First-principles data

Crystal	Space group	Theory	Remark	Top optical phonon [cm-1]
Hf5Mn4Cu	P4/mmm	MACE-MPA-0 (machine-learned potential)	without LO-TO splitting	198